{"formula": "gas-phase reaction ZrCp2(NMe2)2 → ZrCp2H(NMe2) + MeN=CH2", "xc": "ωB97M-V//PBE0-D3(BJ)", "remark": "not checked against measurements", "enthalpy of reaction at 298 K [kJ mol⁻¹]": 150.1, "Gibbs energy change on reaction at 298 K and 1 bar [kJ mol⁻¹]": 95, "Gibbs energy change on reaction at 500 K and 1 bar [kJ mol⁻¹]": 57, "Gibbs energy change on reaction at 700 K and 1 bar [kJ mol⁻¹]": 20}